Simulation summary

Calculations on a sheet of Ba3CaBi4S8F4 with DFT (PBE) (remark: doubtful: the cell and its end members may not have kept one structure) yield a mixing energy relative to isostructural CaBiS2F and BaBiS2F sheets of 8.227 meV per atom.